Computed values

r²SCAN gives Ti4Fe3Cu (P4/mmm) a DOS at the Fermi level of 0.71 per eV per atom. r²SCAN predicts that CaCePt₂As₂ (P3̄m1) has a DOS at the Fermi level of 0.74 per eV per atom. r²SCAN gives Pd₇InBi₂Te₂ (I4/mmm) a DOS at the Fermi level of 0.35 per eV per atom. r²SCAN predicts that Zr₄Ru₇Si₆ (Im3̄m) has a DOS at the Fermi level of 0.51 per eV per atom. r²SCAN predicts that Zr₂Si (I4/mcm) has a DOS at the Fermi level of 0.44 per eV per atom. r²SCAN gives Ti2Ni2Ir2ZnAl (P-4m2) a DOS at the Fermi level of 0.49 per eV per atom. r²SCAN gives Mg₄Ga₂N (I4₁/amd) a DOS at the Fermi level of 0.11 per eV per atom. r²SCAN predicts that ScHfSb (I4/mmm) has a DOS at the Fermi level of 0.92 per eV per atom. r²SCAN predicts that L11 PdAg has a DOS at the Fermi level of 0.48 per eV per atom. r²SCAN predicts that La3Cu7Si4 (C2/m) has a DOS at the Fermi level of 0.36 per eV per atom. r²SCAN predicts that Zr5CuIn4 (P4/mmm) has a DOS at the Fermi level of 0.57 per eV per atom. r²SCAN predicts that YNiCu4 (P-6m2) has a DOS at the Fermi level of 0.53 per eV per atom. r²SCAN gives Sr₂PtCuGa₄ (Amm2) a DOS at the Fermi level of 0.42 per eV per atom. r²SCAN gives Y2RuGaC (P4/mmm) a DOS at the Fermi level of 0.54 per eV per atom. r²SCAN gives LaZn₂AsN (Cmcm) a DOS at the Fermi level of 0.14 per eV per atom. r²SCAN gives HfCrRh₁₄ (P4/mmm) a DOS at the Fermi level of 1.06 per eV per atom. r²SCAN gives Sc₄RuPd (P4/mmm) a DOS at the Fermi level of 0.80 per eV per atom. r²SCAN gives TiMoC2 (R3m) a DOS at the Fermi level of 0.045 per eV per atom. r²SCAN predicts that Ca₂GaSi (P2₁/m) has a DOS at the Fermi level of 0.37 per eV per atom. r²SCAN predicts that Tb₃Ni₁₃B₂ (P6/mmm) has a DOS at the Fermi level of 0.52 per eV per atom. r2SCAN+rVV10 gives Sr₄PdAu (C2/c) a DOS at the Fermi level of 0.69 per eV per atom. r²SCAN gives Mg₂Pd₂AgZn₅ (P4/mbm) a DOS at the Fermi level of 0.29 per eV per atom. r²SCAN gives CaGeSi (R3̄m) a DOS at the Fermi level of 0.15 per eV per atom. r²SCAN predicts that Mg₃NiIn₃Ge₂ (P6̄2m) has a DOS at the Fermi level of 0.18 per eV per atom.